Relaxed structures from a DFT study of interstitial H near the interface of HfO2 on In-terminated InP(001)

They can include metastable forms and reference structures, such as a clean host or a free molecule. Learned potentials proposed many of the starting structures, and made any amorphous part.

A periodic cell (H3Hf40In48O91P40, charge +1), relaxed in r2SCAN:
222
Lattice="11.8136 0 0 0 11.8136 0 -0.8021 0.7051 27.9106" pbc="T T T"
H 9.43 10.369 0.02
O 1.449 1.448 0.235
In 9.014 5.553 0.196
In 5.241 9.259 0.191
In 8.74 0.119 0.547
In 11.542 3.123 0.518
H 0.648 9.984 1.072
In 2.856 0.164 1.204
P 7.117 4.461 1.525
P 1.336 4.79 1.569
P 4.026 7.531 1.603
P 9.981 7.457 1.646
P 6.907 10.539 1.718
P 4.405 1.954 1.885
P 10.039 1.709 2.017
P 1.203 10.488 2.27
In 5.644 6.051 2.998
In 11.594 6.045 3.142
In 8.44 9.03 3.094
In 2.651 3.339 3.198
In 5.644 0.199 3.345
In 8.461 3.176 3.324
In 2.74 8.797 3.396
In 11.428 0.268 3.519
P 7.047 7.512 4.602
P 1.267 1.748 4.728
P 4.194 4.71 4.674
P 10.032 4.661 4.68
P 9.934 10.426 4.702
P 4.109 10.502 4.747
P 7.088 1.657 4.824
P 1.127 7.469 4.789
In 2.642 0.191 6.228
In 5.574 3.18 6.197
In 11.503 3.162 6.179
In 2.685 6.068 6.234
In 8.534 6.102 6.165
In 5.621 8.998 6.169
In 11.471 9.024 6.196
In 8.565 11.943 6.241
P 10.066 1.625 7.663
P 4.113 1.696 7.667
P 1.162 4.618 7.666
P 7.065 4.63 7.678
P 4.128 7.576 7.693
P 10.004 7.554 7.662
P 1.133 10.522 7.663
P 7.092 10.453 7.675
In 8.557 3.109 9.107
In 2.62 3.157 9.147
In 11.5 6.102 9.138
In 5.61 11.99 9.063
In 5.583 6.089 9.19
In 2.607 9.043 9.151
In 8.57 9.004 9.189
In 11.501 11.969 9.211
P 4.126 10.556 10.539
P 7.084 1.603 10.566
P 1.158 1.704 10.635
P 10.03 4.593 10.566
P 1.123 7.58 10.647
P 4.026 4.662 10.661
P 7.092 7.536 10.659
P 10.081 10.417 10.696
In 5.538 3.084 11.954
In 5.585 9.088 12.015
In 2.681 12.035 12.016
In -0.255 3.258 12.108
In 8.576 6.005 12.103
In 8.543 11.905 12.054
In 2.518 6.132 12.213
In -0.332 8.911 12.308
P 10.003 1.693 13.41
P 6.993 4.511 13.436
P 4.105 7.712 13.533
P 1.317 10.534 13.506
P 4.159 1.648 13.578
P 7.036 10.492 13.569
P 9.983 7.33 13.731
P 0.95 4.779 13.763
In 2.827 3.437 14.723
In 11.363 11.876 14.673
In 8.328 2.902 14.841
In 5.623 6.132 14.776
In 8.403 8.888 14.986
In 2.973 9.385 15.082
In 5.774 12.122 15.056
O 10.176 10.203 15.158
O 3.987 5.075 15.584
In 11.009 6.008 15.769
O 7.237 1.493 15.929
O 9.496 4.327 15.888
O 7.093 7.169 15.879
O 4.482 10.63 16.006
H 2.146 8.937 16.523
O -0.402 7.95 16.716
O -0.198 11.844 16.739
O 2.505 3.085 16.783
Hf 10.711 9.873 17.034
O 0.943 5.66 17.124
O 8.621 9.062 17.149
Hf 3.12 5.112 17.409
O 5.072 1.166 17.585
O 6.995 3.629 17.693
Hf 8.927 4.096 17.786
O 3.002 7.116 17.834
O 6.828 11.247 17.783
O 9.111 2.054 17.899
O -0.053 2.855 17.94
O 10.249 5.777 17.928
Hf 7.183 7.403 17.86
Hf 4.846 10.865 17.936
Hf 7.11 1.526 18.137
Hf 3.398 2.023 18.213
Hf 0.984 7.566 18.2
O 5.812 8.812 18.241
Hf 10.935 1.104 18.35
O 4.394 3.869 18.334
O 0.592 9.562 18.318
O 9.775 11.136 18.338
O 5.47 6.321 18.38
O 2.937 11.791 18.392
Hf 0.063 4.573 18.8
O 7.839 5.606 18.94
Hf 8.118 10.181 19.008
O 2.038 4.864 19.196
Hf 5.981 4.565 19.441
Hf 4.243 7.684 19.403
O 8.496 7.985 19.386
O 3.99 9.788 19.519
O 9.92 4.161 19.614
Hf 1.874 10.455 19.643
O 0.462 11.925 19.587
O 6.308 2.59 19.842
O -0.209 6.873 19.869
O 2.144 8.195 19.93
O 7.746 12.274 19.898
Hf 9.514 6.343 19.996
O 3.085 2.481 20.128
O 10.407 1.527 20.497
O 4.142 5.591 20.528
O 6.803 9.814 20.607
O 9.512 10.095 20.605
O 5.02 12.12 20.652
O 0.312 4.073 20.794
Hf 2.321 4.322 21.143
Hf 10.94 11.483 21.187
O 0.539 9.905 21.308
Hf 6.793 1.411 21.395
O 4.842 8.002 21.37
Hf 4.977 10.228 21.412
Hf 10.251 3.308 21.483
O 6.49 5.017 21.494
O 2.834 11.102 21.459
Hf 3.415 1.269 21.726
O 9.317 5.243 21.738
Hf 0.955 7.795 21.671
O 8.25 2.765 22.045
Hf 8.208 9.899 22.1
O 2.011 2.693 22.295
O 1.83 6 22.336
Hf 4.998 6.151 22.331
O 5.028 2.126 22.51
O 8.18 7.984 22.507
O 6.701 11.388 22.591
O 0.417 12.267 22.562
O 9.636 11.308 22.778
O -0.508 7.735 22.908
O 2.249 8.752 22.972
O 3.906 4.547 23.145
Hf 7.862 4.658 23.14
Hf 1.623 10.691 23.201
O -0.6 3.416 23.305
O 4.584 10.206 23.393
O 2.73 0.749 23.705
Hf 0.786 2.041 23.827
O 6.513 6.104 23.863
O 4.028 6.84 24.125
O -0.106 10.055 24.236
O 6.58 3.292 24.317
O 9.072 6.009 24.319
O 8.098 9.867 24.253
Hf 4.66 3.009 24.394
Hf 2.213 5.684 24.39
Hf 8.011 7.782 24.49
O 8.973 3.484 24.569
Hf 6.246 10.877 24.583
O 10.822 0.99 24.739
O 1.994 3.637 24.685
O 6.005 8.546 24.748
Hf 9.892 10.929 24.73
O 0.177 5.938 24.768
Hf 3.707 8.841 24.772
O 5.209 0.906 24.902
Hf -0.064 8.069 24.854
O 2.407 10.395 25.089
Hf 10.413 4.731 25.155
O 7.946 12.069 25.199
O 1.952 7.631 25.271
O 9.807 8.607 25.524
Hf 7.848 2.173 25.588
Hf 5.467 6.571 25.708
Hf 3.384 12.11 25.726
O 1.373 1.32 25.789
O 5.017 4.633 25.973
O 4.794 10.464 26.057
O -0.219 3.418 26.248
O 3.691 2.406 26.335
O 7.299 6.961 26.403
O 2.297 5.255 26.638
O 4.174 7.837 26.634
Hf -0.584 1.19 26.658
Hf 1.827 3.304 26.673
O 10.713 11.071 26.748
O 9.398 1.953 26.951
O 0.167 8.145 27.012
O 9.675 5.13 27.091
O 6.736 2.253 27.263
In 1.951 7.15 27.521
In 10.311 9.184 27.597
O 3.084 11.592 27.693
In 5.125 3.463 27.793

A periodic cell (H3Hf40In48O91P40, charge -1), relaxed in r2SCAN:
222
Lattice="11.8136 0 0 0 11.8136 0 -0.8021 0.7051 27.9106" pbc="T T T"
O 1.394 1.715 0.243
In 9.155 5.609 0.158
In 11.725 8.839 0.214
In 5.359 9.375 0.302
In 8.997 0.153 0.452
H 11.329 11.811 0.615
In 11.583 3.172 0.787
In 2.73 0.17 1.15
P 7.165 4.516 1.485
P 10.065 7.514 1.627
P 4.073 7.585 1.601
P 1.37 4.891 1.686
P 7.05 10.642 1.76
P 4.347 1.923 1.868
P 1.107 10.328 1.992
P 9.993 1.75 2.118
In 5.667 6.081 2.964
In 8.49 9.024 3.097
In 2.674 3.351 3.232
In 11.573 6.122 3.215
In 5.652 0.22 3.33
In 8.423 3.247 3.345
In 2.713 8.918 3.33
In 11.512 0.156 3.364
P 7.065 7.521 4.607
P 1.256 1.712 4.687
P 4.232 4.736 4.682
P 10.029 4.686 4.723
P 9.977 10.44 4.7
P 7.071 1.694 4.839
P 1.174 7.542 4.804
P 4.131 10.526 4.754
In 11.511 3.139 6.145
In 2.649 0.207 6.208
In 5.575 3.204 6.219
In 2.702 6.096 6.215
In 8.536 6.127 6.189
In 5.633 9.011 6.153
In 11.494 9.053 6.208
In 8.584 11.965 6.2
P 1.17 4.62 7.639
P 10.07 1.632 7.667
P 4.11 1.707 7.679
P 7.071 4.646 7.708
P 4.144 7.59 7.702
P 10.02 7.577 7.679
P 1.152 10.546 7.685
P 7.112 10.472 7.66
In 8.565 3.113 9.111
In 2.614 3.172 9.142
In 11.513 6.099 9.124
In 5.619 11.994 9.052
In 5.583 6.102 9.205
In 8.574 9.024 9.188
In 2.618 9.051 9.154
In 11.504 11.981 9.216
P 4.139 10.563 10.547
P 7.087 1.605 10.574
P 1.161 1.716 10.644
P 10.04 4.598 10.572
P 1.13 7.579 10.649
P 4.024 4.665 10.671
P 7.098 7.552 10.668
P 10.082 10.427 10.71
In 5.534 3.08 11.961
In 5.589 9.094 12.03
In 2.686 12.042 12.018
In -0.256 3.26 12.12
In 8.58 6.011 12.104
In 8.537 11.904 12.07
In 2.517 6.131 12.222
In -0.33 8.912 12.31
P 10.007 1.688 13.42
P 6.99 4.514 13.434
P 4.105 7.71 13.543
P 1.321 10.539 13.507
P 4.16 1.644 13.594
P 7.028 10.498 13.592
P 9.989 7.327 13.734
P 0.951 4.777 13.775
In 2.823 3.43 14.745
In 11.367 11.872 14.693
In 8.317 2.894 14.838
In 5.615 6.122 14.792
In 8.405 8.883 14.99
In 2.967 9.38 15.093
In 5.754 12.11 15.105
O 10.184 10.192 15.159
O 3.983 5.063 15.594
In 11.01 6 15.782
O 7.237 1.485 15.924
O 9.494 4.311 15.872
O 7.094 7.167 15.867
O 4.466 10.611 16.035
H 2.109 8.916 16.506
O -0.402 7.937 16.717
O 2.503 3.069 16.796
O -0.184 11.822 16.752
Hf 10.713 9.863 17.043
O 0.953 5.644 17.126
O 8.619 9.04 17.142
Hf 3.128 5.108 17.437
O 5.06 1.155 17.569
O 6.995 3.619 17.678
Hf 8.926 4.082 17.775
O 2.997 7.113 17.834
O 6.818 11.239 17.771
O 9.105 2.041 17.903
O -0.058 2.824 17.944
O 10.253 5.755 17.9
Hf 7.188 7.396 17.856
Hf 4.837 10.857 17.973
Hf 7.103 1.516 18.143
Hf 3.393 2.009 18.233
Hf 0.977 7.547 18.215
O 4.393 3.846 18.339
O 5.464 6.303 18.329
O 5.825 8.803 18.258
O 0.587 9.542 18.328
O 9.749 11.13 18.305
Hf 10.926 1.078 18.379
O 2.93 11.779 18.411
Hf 0.066 4.549 18.798
O 7.841 5.599 18.921
Hf 8.102 10.172 19.02
O 2.039 4.834 19.206
Hf 5.981 4.563 19.43
Hf 4.246 7.657 19.414
O 8.498 7.973 19.382
O 3.977 9.765 19.528
O 9.919 4.149 19.593
O 0.458 11.897 19.601
Hf 1.867 10.428 19.671
O 6.285 2.58 19.825
O -0.216 6.842 19.856
O 2.14 8.171 19.932
O 7.716 12.265 19.887
Hf 9.515 6.325 20.001
O 3.072 2.465 20.146
O 10.396 1.485 20.493
O 4.152 5.633 20.473
O 6.795 9.804 20.609
O 9.495 10.112 20.589
O 4.987 12.094 20.624
O 0.298 4.05 20.782
Hf 2.301 4.275 21.174
Hf 10.95 11.458 21.242
O 0.535 9.878 21.317
Hf 6.744 1.394 21.393
O 4.848 8.001 21.373
Hf 4.973 10.219 21.434
Hf 10.229 3.273 21.468
O 6.484 4.997 21.452
O 2.823 11.072 21.489
O 9.302 5.219 21.712
Hf 0.986 7.782 21.706
Hf 3.345 1.242 21.757
O 8.224 2.732 22.011
Hf 8.206 9.891 22.114
O 1.945 2.648 22.308
O 1.812 5.966 22.342
Hf 4.998 6.127 22.311
O 4.981 2.065 22.509
O 8.213 7.969 22.489
O 6.685 11.381 22.579
O 0.424 12.241 22.607
O 9.656 11.227 22.804
O -0.478 7.683 22.916
O 3.899 4.508 23.019
O 2.3 8.746 22.956
Hf 7.854 4.63 23.135
O -0.627 3.348 23.239
Hf 1.615 10.663 23.268
O 4.603 10.187 23.418
O 2.707 0.742 23.765
O 6.51 6.07 23.824
Hf 0.714 2.017 23.948
O 4.017 6.779 24.101
O -0.074 9.977 24.248
O 6.516 3.297 24.258
O 9.083 5.942 24.303
O 8.04 9.839 24.253
Hf 4.576 2.987 24.384
Hf 2.195 5.658 24.393
O 8.93 3.454 24.528
Hf 8.044 7.742 24.48
Hf 6.243 10.871 24.608
O 2.174 3.574 24.66
O 10.851 0.872 24.768
O 0.156 5.868 24.789
O 5.98 8.468 24.764
Hf 3.724 8.787 24.777
Hf 9.894 10.836 24.796
O 5.215 0.907 24.922
Hf -0.149 8.009 24.897
O 2.447 10.351 25.128
Hf 10.404 4.635 25.19
O 1.941 7.591 25.238
O 7.935 12.057 25.16
O 9.778 8.524 25.39
Hf 7.755 2.157 25.53
Hf 5.485 6.526 25.687
Hf 3.392 12.078 25.784
O -0.081 3.206 25.859
O 4.962 4.599 25.932
O 1.428 1.201 25.96
O 4.836 10.431 26.111
O 3.715 2.378 26.379
O 7.336 6.851 26.373
O 4.15 7.725 26.612
Hf 1.856 3.271 26.657
O 2.224 5.235 26.658
O 10.732 10.996 26.67
Hf -0.631 1.197 26.758
O 9.36 2.061 26.815
O 9.822 5.055 27.14
O 0.217 8.173 27.054
O 6.743 2.258 27.257
In 2.04 7.185 27.477
H 8.452 11.057 27.713
In 5.143 3.449 27.796
O 3.165 11.626 27.767

A periodic cell (H3Hf40In48O91P40, charge +1), relaxed in r2SCAN:
222
Lattice="11.8136 0 0 0 11.8136 0 -0.8021 0.7051 27.9106" pbc="T T T"
O 1.31 1.618 0.213
In 9.099 5.582 0.185
H 9.527 10.469 0.154
In 11.669 8.807 0.282
In 5.261 9.304 0.275
In 8.742 0.166 0.601
In 11.55 3.146 0.802
In 2.697 0.136 1.156
P 7.128 4.492 1.504
P 10.012 7.478 1.649
P 4 7.561 1.625
P 1.334 4.868 1.674
P 4.285 1.918 1.849
P 6.924 10.566 1.771
P 1.024 10.356 2.004
P 10.008 1.693 2.135
In 5.623 6.068 2.999
In 8.451 9.008 3.116
In 2.635 3.346 3.247
In 11.537 6.088 3.23
In 5.582 0.22 3.338
In 8.412 3.207 3.357
In 2.643 8.919 3.35
In 11.478 0.141 3.487
P 7.027 7.511 4.615
P 1.237 1.715 4.716
P 4.193 4.719 4.692
P 9.997 4.66 4.727
P 9.921 10.411 4.73
P 7.036 1.667 4.827
P 1.124 7.526 4.805
P 4.078 10.517 4.751
In 2.623 0.201 6.24
In 11.48 3.134 6.178
In 5.551 3.189 6.227
In 2.669 6.092 6.228
In 8.503 6.11 6.197
In 5.591 9.004 6.163
In 11.454 9.03 6.238
In 8.537 11.953 6.229
P 1.143 4.618 7.649
P 10.036 1.621 7.673
P 4.09 1.701 7.688
P 7.042 4.634 7.708
P 4.111 7.584 7.704
P 9.983 7.555 7.69
P 1.119 10.536 7.688
P 7.068 10.459 7.67
In 8.541 3.11 9.122
In 11.487 6.092 9.142
In 5.593 11.991 9.071
In 2.594 3.171 9.153
In 5.559 6.098 9.207
In 2.591 9.048 9.164
In 8.543 9.015 9.197
In 11.479 11.976 9.225
P 7.068 1.603 10.581
P 1.138 1.714 10.646
P 10.017 4.592 10.58
P 4.111 10.56 10.553
P 4.003 4.666 10.676
P 7.072 7.544 10.672
P 1.106 7.578 10.653
P 10.061 10.419 10.706
In 5.521 3.087 11.961
In 5.567 9.092 12.029
In 2.662 12.042 12.024
In -0.273 3.259 12.126
In 8.562 6.011 12.108
In 8.53 11.907 12.067
In 2.501 6.14 12.226
In -0.349 8.913 12.312
P 9.995 1.687 13.429
P 6.978 4.516 13.443
P 1.302 10.537 13.515
P 4.144 1.651 13.588
P 4.087 7.717 13.55
P 7.024 10.491 13.58
P 9.973 7.33 13.739
P 0.937 4.781 13.778
In 2.818 3.442 14.735
In 11.356 11.875 14.701
In 8.316 2.906 14.841
In 5.608 6.135 14.786
In 8.389 8.882 14.99
In 2.955 9.39 15.096
In 5.762 12.121 15.059
O 10.169 10.195 15.171
O 3.974 5.08 15.599
In 11.02 6 15.766
O 7.225 1.495 15.932
O 9.503 4.321 15.89
O 7.082 7.168 15.887
O 4.473 10.634 16.017
H 2.151 8.97 16.557
O -0.396 7.934 16.729
O 2.5 3.087 16.794
O -0.199 11.824 16.77
Hf 10.698 9.853 17.042
O 0.943 5.641 17.14
O 8.611 9.042 17.156
Hf 3.114 5.117 17.425
O 5.055 1.164 17.597
O 6.988 3.63 17.686
Hf 8.919 4.096 17.782
O 6.815 11.243 17.779
O 9.111 2.053 17.913
O 10.262 5.767 17.941
O 2.982 7.12 17.858
Hf 7.187 7.407 17.866
Hf 4.836 10.864 17.944
O -0.017 2.795 17.988
Hf 7.102 1.524 18.13
Hf 3.384 2.026 18.224
Hf 0.959 7.542 18.238
O 4.385 3.865 18.344
O 5.821 8.813 18.267
O 0.572 9.541 18.35
O 9.748 11.121 18.322
Hf 10.917 1.066 18.387
O 5.462 6.318 18.365
O 2.919 11.789 18.413
Hf 0.063 4.535 18.802
O 7.837 5.608 18.933
Hf 8.099 10.185 19.022
O 2.029 4.86 19.219
Hf 5.98 4.562 19.429
Hf 4.244 7.666 19.417
O 8.507 7.985 19.406
O 3.985 9.78 19.532
O 9.914 4.136 19.602
Hf 1.866 10.44 19.643
O 0.439 11.889 19.637
O 6.3 2.588 19.834
O -0.219 6.878 19.914
O 7.727 12.27 19.883
Hf 9.514 6.33 20.001
O 2.136 8.191 19.961
O 3.086 2.497 20.145
O 4.129 5.633 20.513
O 10.384 1.467 20.556
O 6.802 9.806 20.63
O 9.487 10.151 20.62
O 5.018 12.111 20.653
O 0.294 4.058 20.796
Hf 2.297 4.297 21.167
Hf 10.961 11.45 21.271
Hf 6.772 1.397 21.386
O 4.86 8.003 21.383
O 0.576 9.902 21.369
Hf 4.982 10.218 21.412
Hf 10.228 3.282 21.47
O 6.479 4.994 21.482
O 2.85 11.119 21.453
Hf 3.409 1.285 21.736
O 9.295 5.224 21.734
Hf 0.994 7.796 21.716
O 8.226 2.742 22.052
Hf 8.208 9.855 22.133
O 1.951 2.652 22.304
Hf 5.001 6.134 22.32
O 1.768 5.973 22.372
O 5.023 2.109 22.521
O 8.188 7.941 22.513
O 6.733 11.4 22.605
O 0.437 12.21 22.666
O 2.357 8.755 22.94
O 9.768 11.022 22.915
O -0.459 7.842 22.98
O 3.877 4.522 23.055
Hf 7.847 4.617 23.145
Hf 1.747 10.703 23.176
O -0.64 3.343 23.251
O 4.575 10.219 23.406
O 2.782 0.748 23.734
Hf 0.739 2.043 23.909
O 6.505 6.055 23.863
O 3.996 6.766 24.122
O 6.524 3.291 24.33
O 9.092 5.952 24.343
O 7.953 9.814 24.274
Hf 4.582 2.995 24.396
Hf 2.207 5.636 24.393
Hf 7.991 7.721 24.496
O 0.042 10.016 24.518
O 8.914 3.42 24.582
Hf 6.193 10.87 24.601
O 2.167 3.558 24.676
O 10.783 0.875 24.758
O 0.127 5.827 24.809
O 5.913 8.444 24.753
Hf 3.697 8.774 24.76
Hf 9.733 10.808 24.893
O 5.251 0.915 24.951
Hf -0.214 7.859 24.954
O 2.437 10.374 25.11
Hf 10.365 4.603 25.227
O 1.89 7.583 25.217
H 0.524 10.303 25.316
O 7.948 11.995 25.278
O 9.741 8.598 25.386
Hf 7.748 2.128 25.591
Hf 5.448 6.525 25.717
O -0.091 3.194 25.849
Hf 3.399 12.09 25.785
O 1.406 1.187 25.888
O 4.919 4.599 25.949
O 4.807 10.427 26.104
O 3.691 2.362 26.386
O 7.299 6.873 26.397
Hf -0.655 1.202 26.645
O 4.096 7.736 26.622
Hf 1.83 3.251 26.671
O 2.185 5.216 26.66
O 10.706 11.043 26.764
O 9.354 1.998 26.922
O 0.187 8.199 27.062
O 9.778 5.032 27.159
O 6.707 2.254 27.297
In 1.998 7.16 27.503
O 3.099 11.595 27.742
In 5.095 3.467 27.821

A periodic cell (H3Hf40In48O91P40, net moment 1 μB), relaxed in r2SCAN:
222
Lattice="11.8136 0 0 0 11.8136 0 -0.8021 0.7051 27.9106" pbc="T T T"
In 9.241 5.423 0.142
In 5.19 9.026 0.095
O 1.319 1.622 0.193
In 11.679 8.753 0.205
In 2.188 5.953 0.291
In 8.457 0.021 0.621
In 11.194 2.962 0.572
In 2.722 0.042 1.082
P 7.039 4.55 1.501
P 3.853 7.434 1.638
P 9.954 7.496 1.591
P 4.248 1.848 1.832
P 6.734 10.348 1.768
P 0.951 4.495 1.92
P 1.003 10.314 1.95
P 9.825 1.512 2.118
In 5.47 5.969 3.022
In 8.394 8.937 3.115
In 5.499 0.119 3.326
In 2.597 3.147 3.32
In 8.297 3.152 3.277
In 11.329 6.101 3.277
In 2.566 8.855 3.342
In 11.39 11.853 3.435
P 6.936 7.433 4.603
P 1.115 1.594 4.744
P 4.074 4.629 4.74
P 9.859 4.579 4.73
P 9.848 10.345 4.746
P 6.951 1.603 4.8
P 1.033 7.473 4.808
P 3.991 10.444 4.766
In 5.476 3.106 6.229
In 11.388 3.083 6.164
In 2.565 6.033 6.239
In 8.389 6.042 6.2
In 5.532 8.94 6.153
In 8.469 11.917 6.209
In 11.373 8.969 6.251
In 2.535 11.927 6.257
P 4.007 1.631 7.693
P 9.959 1.575 7.68
P 1.05 4.558 7.656
P 6.952 4.564 7.724
P 4.039 7.527 7.699
P 9.897 7.484 7.688
P 7.005 10.414 7.659
P 1.041 10.462 7.716
In 2.531 3.127 9.147
In 8.479 3.07 9.131
In 11.416 6.047 9.145
In 5.537 11.942 9.065
In 5.489 6.054 9.209
In 2.541 8.993 9.171
In 8.483 8.975 9.184
In 11.416 11.939 9.224
P 7.005 1.561 10.582
P 1.085 1.673 10.648
P 9.959 4.551 10.591
P 4.064 10.514 10.554
P 3.939 4.623 10.68
P 1.054 7.526 10.655
P 7.016 7.505 10.666
P 10.004 10.379 10.701
In 5.475 3.06 11.964
In 5.531 9.064 12.03
In 2.63 12.014 12.016
In -0.312 3.232 12.126
In 8.526 5.996 12.108
In 8.485 11.878 12.059
In 2.459 6.108 12.235
In 11.429 8.889 12.3
P 9.953 1.662 13.412
P 6.943 4.497 13.431
P 1.276 10.505 13.504
P 4.104 1.624 13.593
P 4.054 7.689 13.553
P 6.991 10.468 13.578
P 9.951 7.314 13.731
P 0.904 4.744 13.788
In 11.341 11.869 14.672
In 8.301 2.91 14.833
In 2.795 3.422 14.755
In 5.609 6.133 14.784
In 8.391 8.887 14.984
In 2.943 9.382 15.091
In 5.75 12.12 15.055
O 10.165 10.193 15.16
O 3.978 5.056 15.575
In 11.039 6.006 15.754
O 7.224 1.486 15.909
O 9.505 4.32 15.853
O 7.084 7.179 15.868
O 4.47 10.617 16.009
H 2.14 8.975 16.556
O -0.363 7.951 16.699
O -0.175 11.827 16.734
O 2.52 3.089 16.816
Hf 10.726 9.864 17.03
O 0.994 5.663 17.116
O 8.631 9.042 17.143
Hf 3.167 5.13 17.422
O 5.078 1.165 17.573
O 7.029 3.643 17.656
Hf 8.961 4.096 17.756
O 3.036 7.137 17.829
O 6.835 11.246 17.764
O 9.132 2.053 17.876
O -0.03 2.835 17.936
O 10.294 5.769 17.883
Hf 7.225 7.414 17.852
Hf 4.854 10.872 17.929
Hf 7.122 1.535 18.114
Hf 3.422 2.034 18.24
Hf 1.012 7.569 18.197
O 4.429 3.869 18.337
O 5.493 6.319 18.326
O 5.86 8.816 18.277
O 0.598 9.558 18.343
O 9.77 11.138 18.294
Hf 10.946 1.087 18.351
O 2.954 11.802 18.41
Hf 0.112 4.566 18.776
O 7.881 5.62 18.909
Hf 8.126 10.2 19.014
O 2.084 4.872 19.198
Hf 6.022 4.586 19.421
Hf 4.286 7.672 19.403
O 8.539 7.999 19.392
O 4.005 9.79 19.511
O 9.966 4.166 19.577
O 0.478 11.915 19.592
Hf 1.895 10.46 19.659
O 6.321 2.613 19.801
O -0.167 6.858 19.846
O 2.178 8.193 19.931
O 7.75 12.302 19.857
Hf 9.565 6.348 19.977
O 3.111 2.494 20.157
O 10.425 1.505 20.494
O 4.198 5.645 20.494
O 6.834 9.852 20.629
O 9.522 10.173 20.596
O 5.042 12.143 20.658
O 0.358 4.072 20.766
Hf 2.362 4.327 21.154
Hf 11.001 11.49 21.237
O 0.586 9.908 21.338
Hf 6.816 1.452 21.377
Hf 10.283 3.305 21.437
O 4.886 8.024 21.367
Hf 5 10.243 21.373
O 6.541 5.034 21.459
O 2.868 11.12 21.479
O 9.365 5.254 21.701
Hf 1.071 7.805 21.695
Hf 3.442 1.29 21.769
O 8.278 2.789 22.004
Hf 8.251 9.939 22.125
O 2.043 2.721 22.334
Hf 5.07 6.165 22.325
O 1.892 6.002 22.375
O 5.067 2.158 22.518
O 8.255 8.021 22.503
O 6.842 11.517 22.584
O 0.482 12.28 22.603
O 9.759 11.191 22.841
O -0.436 7.744 22.889
O 2.388 8.779 22.93
O 3.967 4.578 23.065
Hf 7.915 4.659 23.136
O -0.526 3.396 23.2
Hf 1.669 10.697 23.251
O 4.757 10.268 23.363
O 2.771 0.774 23.75
O 6.571 6.072 23.847
Hf 0.841 2.069 23.912
O 4.066 6.838 24.144
O 9.183 5.995 24.264
O 8.063 9.898 24.291
O 0.008 10.007 24.333
Hf 4.669 3.052 24.426
O 6.619 3.354 24.386
Hf 2.343 5.644 24.42
O 9.039 3.472 24.494
Hf 8.075 7.764 24.476
Hf 6.342 11.069 24.575
O 10.912 0.892 24.735
O 2.324 3.607 24.72
O 0.33 5.935 24.718
O 6.049 8.421 24.682
Hf 3.913 8.884 24.686
Hf -0.161 8.019 24.839
Hf 9.922 10.823 24.811
O 5.264 1.004 24.905
Hf 10.576 4.659 25.004
O 2.573 10.386 25.069
O 2.025 7.758 25.23
O 8.056 12.182 25.162
O 9.826 8.61 25.385
Hf 7.928 2.258 25.633
O 0.046 3.182 25.736
Hf 5.549 6.605 25.74
Hf 3.469 12.104 25.78
O 1.5 1.188 25.933
O 4.892 4.688 25.923
O 4.959 10.511 26.021
H 1.946 7.933 26.178
O 3.764 2.388 26.449
O 7.41 6.858 26.38
Hf -0.544 1.182 26.627
O 4.324 7.965 26.613
Hf 1.874 3.253 26.717
O 2.117 5.246 26.785
O 10.665 11.072 26.783
O 9.549 2.17 26.936
O 10.069 5.075 26.91
O 0.23 8.051 27.078
O 6.756 2.298 27.289
H 8.405 11.252 27.646
O 3.144 11.475 27.7
In 5.129 3.524 27.817
